Computed values

According to LDA, the (11-20) surface of Hf2ZnN (R-3m) (4.8 Å film) (remark: doubtful: it includes the strain energy of another functional's geometry) has a surface energy σ of 2.6 J/m2.